Crystal  Space group  Functional  Result
Cm2(CN2)3  C2/m  r²SCAN  largest sphere-integrated spin magnetic moment 6.46 μ_B
CuO₄V  Imma, orthorhombic  r2SCAN+rVV10 shifted to the HSE06 gap  calculated energy difference ΔE (absorption onset minus band gap) 0.45 eV; direct optical absorption onset E_onset at 10 μm⁻¹ 2.40 eV; α_dir(589 nm) 0.00 per μm; ideal solar cell efficiency for a 0.5 μm thick absorber with direct absorption only 12.1 %
α-zirconium disulfate  -  r2SCAN shifted to the HSE06 gap  direct optical absorption onset E_onset at 1 μm⁻¹ 5.55 eV; calculated energy difference ΔE (absorption onset minus band gap) 0.06 eV; direct optical absorption onset E_onset at 10 μm⁻¹ 5.84 eV; α_dir(589 nm) 0.00 per μm; ideal solar cell efficiency for a 0.5 μm thick absorber with direct absorption only 0.0 %
Al₃Pt₂Ru  P4/mmm, tetragonal  r²SCAN  real permittivity ε′ at 633 nm -5.8; imaginary relative permittivity (2nk) at 633 nm 16